## Co2Mo2Te2O13 (P1, triclinic)
r²SCAN+U+rVV10 results
maximum local moment m_max: 2.73 μB
magnetisation μ_0M: 0.00 T
ferromagnetic stabilization energy relative to the lowest competing magnetic order: -15 meV per magnetic atom

## Mg-Fe-Ag compound MgFeAg2 (P4/mmm, tetragonal)
DFT-r2SCAN results
remark: the magnetic order is undecided
maximum local moment m_max: 2.91 μB
magnetisation μ_0M: 0.48 T
spin polarization ratio at the Fermi energy (absolute value): 30 %
ferromagnetic stabilization energy relative to the lowest competing magnetic order: 0.0 meV per magnetic atom